gaseous AlCl2(NC4H8), name: dichloro(pyrrolidino)aluminium by ωB97M-V//ωB97X-D3(BJ) → Al 3s share of the extra electron's orbital in the relaxed anion 33 %, Al 3p share of the extra electron's orbital in the relaxed anion 31 %, Cl 3p share of the extra electron's orbital in the relaxed anion 14 %, N 2p share of the extra electron's orbital in the relaxed anion 8 %, share of the extra electron's orbital in the relaxed anion that lies outside the free atoms' occupied shells 9 %, root-mean-square radius of the extra electron's orbital in the relaxed anion 2.2 Å
gaseous AlMe(NH2), name: amido(methyl)aluminium by ωB97M-V//ωB97X-D3(BJ) → Al 3s share of the extra electron's orbital in the relaxed anion 38 %, Al 3p share of the extra electron's orbital in the relaxed anion 33 %, C 2p share of the extra electron's orbital in the relaxed anion 8 %, H 1s share of the extra electron's orbital in the relaxed anion 5 %, share of the extra electron's orbital in the relaxed anion that lies outside the free atoms' occupied shells 10 %, root-mean-square radius of the extra electron's orbital in the relaxed anion 2.2 Å
gaseous AlCl(OH)2, name: chlorodihydroxoaluminium by ωB97M-V//ωB97X-D3(BJ) → Al 3s share of the extra electron's orbital in the relaxed anion 36 %, Al 3p share of the extra electron's orbital in the relaxed anion 28 %, O 2p share of the extra electron's orbital in the relaxed anion 8 %, Cl 3p share of the extra electron's orbital in the relaxed anion 8 %, share of the extra electron's orbital in the relaxed anion that lies outside the free atoms' occupied shells 13 %, root-mean-square radius of the extra electron's orbital in the relaxed anion 2.1 Å
gaseous AlCl2(NEtMe), name: dichloro(ethylmethylamido)aluminium by ωB97M-V//ωB97X-D3(BJ) → Al 3s share of the extra electron's orbital in the relaxed anion 33 %, Al 3p share of the extra electron's orbital in the relaxed anion 32 %, Cl 3p share of the extra electron's orbital in the relaxed anion 14 %, N 2p share of the extra electron's orbital in the relaxed anion 8 %, share of the extra electron's orbital in the relaxed anion that lies outside the free atoms' occupied shells 8 %, root-mean-square radius of the extra electron's orbital in the relaxed anion 2.2 Å